compound  space group  functional  result
CaCs2O6Os  Fm-3m, no. 225  PBE  density 6.06 g/cc; E_hull (compound itself excluded from the hull) -36 meV atom⁻¹; cohesive energy 4.73 eV atom⁻¹
C2TeY2  C2/m, no. 12  r2SCAN  mean atomic volume 19.9 Å3/atom
Bi2KLiMg2  P4/nmm, no. 129  HSEsol  ΔEf -0.56 eV atom⁻¹
Hf6Ni8Ir8Si7  Fm-3m  PET-OMAD, Reuss's bound at 300 K (on a structure that the potential relaxed and DFT didn't)  KR (300 K, MLIP) 209 GPa